First-principles data

Crystal; Space group; Method; Result; measured
ZrCuSiAs-type LaMnAsO; P4/nmm; DFT-r2SCAN; "crystallographic density Dx 6.15 g/cm³; E_compound − E_competing phases -174 meV/atom; cohesive energy per atom 5.42 eV/atom"; -
Sc3SiSe2; Immm; DFT-r2SCAN; "crystallographic density Dx 4.33 g/cm³; E_compound − E_competing phases -1 meV/atom; cohesive energy per atom 5.17 eV/atom; density of states at the Fermi level 0.32 per eV per atom"; -
Sc2SnS; R-3m; r²SCAN+rVV10; "crystallographic density Dx 4.86 g/cm³; E_compound − E_competing phases 79 meV/atom; cohesive energy per atom 5.13 eV/atom; density of states at the Fermi level 0.59 per eV per atom"; -
K2Nb3Cl9; C2/m; r²SCAN+rVV10; "crystallographic density Dx 3.23 g/cm³; E_compound − E_competing phases -33 meV/atom; cohesive energy per atom 4.26 eV/atom"; -
Hf5Rh2In4; Pbam; DFT-r2SCAN; "crystallographic density Dx 11.76 g/cm³; E_compound − E_competing phases -29 meV/atom; cohesive energy per atom 5.34 eV/atom; density of states at the Fermi level 0.24 per eV per atom"; -
BaSrAuN; Cmcm; DFT-r2SCAN; "crystallographic density Dx 7.10 g/cm³; E_compound − E_competing phases -6 meV/atom; cohesive energy per atom 3.75 eV/atom"; -
Ti2Ta2In; I4/mmm; DFT-r2SCAN; "crystallographic density Dx 10.45 g/cm³; E_compound − E_competing phases -5 meV/atom; cohesive energy per atom 5.66 eV/atom; density of states at the Fermi level 0.91 per eV per atom"; -
Pd48BeP15; Cm; DFT-r2SCAN; "crystallographic density Dx 9.95 g/cm³; E_compound − E_competing phases -5 meV/atom; cohesive energy per atom 4.44 eV/atom; density of states at the Fermi level 0.32 per eV per atom"; -
K2Li3FeO4; P2_1/c; r²SCAN+U; "crystallographic density Dx 2.93 g/cm³; E_compound − E_competing phases -14 meV/atom"; -
Mn4Fe2Ga3; P-3m1; DFT-r2SCAN; "crystallographic density Dx 7.33 g/cm³; E_compound − E_competing phases 50 meV/atom; cohesive energy per atom 3.54 eV/atom; density of states at the Fermi level 0.56 per eV per atom"; -
Fe8N; Fm-3m; DFT-r2SCAN; "crystallographic density Dx 7.48 g/cm³; cohesive energy per atom 4.60 eV/atom; density of states at the Fermi level 1.04 per eV per atom"; Fe8N (I4/mmm): density = 7.5 g/cm³ (x-ray density)
Ta2Nb5Mo4; C2/m; DFT-r2SCAN; "crystallographic density Dx 10.74 g/cm³; E_compound − E_competing phases 0 meV/atom; cohesive energy per atom 6.55 eV/atom; density of states at the Fermi level 0.79 per eV per atom"; -
Li2Pb2S3; C2/m; r²SCAN+rVV10; "crystallographic density Dx 5.57 g/cm³; E_compound − E_competing phases 36 meV/atom; cohesive energy per atom 3.66 eV/atom"; -
Ba3Bi2TeO9; P-3c1; DFT-r2SCAN; "crystallographic density Dx 7.39 g/cm³; E_compound − E_competing phases -4 meV/atom; cohesive energy per atom 4.65 eV/atom"; -
ordered Ta3W1.5Mo0.5; P2_1/m; DFT-r2SCAN; "crystallographic density Dx 16.93 g/cm³; E_compound − E_competing phases 21 meV/atom; cohesive energy per atom 7.82 eV/atom; density of states at the Fermi level 0.88 per eV per atom"; -
Ti2Cr2C3; C2/m; DFT-r2SCAN; "crystallographic density Dx 5.32 g/cm³; E_compound − E_competing phases 27 meV/atom; cohesive energy per atom 6.13 eV/atom; density of states at the Fermi level 0.44 per eV per atom"; -